compound; symmetry; functional; result
Cs2Cu3HfF12; R-3m; r²SCAN; "nearest neighbours (Cu–F) 1.89 Å; nearest neighbours (Hf–F) 2.00 Å; nearest neighbours (Cs–F) 3.13 Å"
2H-WS2; -; r2SCAN+rVV10; nearest neighbours (W–S) 2.41 Å
La3BiO7; Cmcm; r²SCAN; "nearest neighbours (Bi–O) 2.09 Å; nearest neighbours (La–O) 2.35 Å"
Pb2TmSbO6; R-3; r²SCAN; "nearest neighbours (Sb–O) 1.99 Å; nearest neighbours (Tm–O) 2.20 Å; nearest neighbours (Pb–O) 2.60 Å"